According to HSE, monoclinic ZrO2 (P2_1/c, monoclinic) (O_3c site) has a minimum principal value of the onsite force-constant tensor Φii of the oxygen atom of 4.7 eV/Å², an on-site IFC of O (intermediate axis) of 14.0 eV/Å² and an on-site force constant of O along the stiffest direction of 24.1 eV/Å².